DFT results

According to WC, the (010) surface plane of CaNi₂P₄ [Fddd] (film 9.2 angstroms in thickness) has a density of states within about 0.2 eV of the Fermi energy of 0.452 states/eV per atom.

According to PBEsol, the (100) surface of ScGeO [P4/nmm] (5.5 Å film) (remark: doubtful) has a density of states within about 0.2 eV of the Fermi energy of 0.269 states/eV per atom.